clean Pt(111), surface Pt atom (bonded to H and 9 Pt, and to Si of the adsorbate; 0.1 Å above the adsorbate-free surface's top heavy atom) beside reacted SiH3(NiPr2) (split into C6H14NSi (on Pt) and 3 × H (on Pt)), surface coverage 0.94 nm⁻² | r2SCAN+rVV10 (remark: other products may be lower) | Pt–H bond length 1.86 Å | d_min(Pt–Pt) 2.81 Å | longest Pt–Pt bond 2.89 Å | Pt(surface)-Si(adsorbate) bond distance 2.31 Å